Computed values

- ZnAu2Mn [No. 225], (110) surface, 6.6 Å film: HSE06 hybrid DFT magnetic moment 1.16 μB/atom